Ag6Cr2MnF18 in #164 by PBE+U → total magnetic moment per atom 0.3 μB per atom
NiCl2 in #12 by HSEsol (remark: not the ground state) → total magnetic moment per atom 0.0 μB per atom
AuBe5-type ZrNi5 in F-43m, -1.6% biaxial strain in the (111) plane by DFT (PBE) (remark: doubtful) → total magnetic moment per atom 0.1 μB per atom
MnAlO3 in #2, under biaxial strain of -1.2% in the (001) plane by DFT (PBE) → total magnetic moment per atom 0.0 μB per atom
CoNi5O6 in #164, under biaxial strain of -1.2% in the (0001) plane by SCAN → total magnetic moment per atom 0.1 μB per atom
Fe2Co2N in #123, under biaxial strain of -2.4% in the (001) plane by LAK → total magnetic moment per atom 1.8 μB per atom
CdFeO2 in P4/mmm, on the lattice of MgCdO2 by LAK → total magnetic moment per atom 1.0 μB per atom
Cr9FeB6 in #87 by DFT (PBE) → total magnetic moment per atom 0.1 μB per atom
LiMnSeTe in #8 by LAK → total magnetic moment per atom 0.0 μB per atom
HfVS4 in #164, under biaxial strain of -2% in the (0001) plane by DFT (PBE) → total magnetic moment per atom 0.2 μB per atom
VAl3N in #221, at the lattice parameters of VFe3N by LAK → total magnetic moment per atom 0.2 μB per atom
LiVNBr in #187, under 4 GPa by DFT (r2SCAN) → total magnetic moment per atom 0.2 μB per atom